Q: What does r²SCAN+U give for palmierite-type Sr3V2O8?
A: The density ρ is 4.47 g/cm^3.

Q: What does r²SCAN+rVV10 give for LiBa2AuSb2 [Pmmn]?
A: The magnetic moment is 0.00 μB/atom.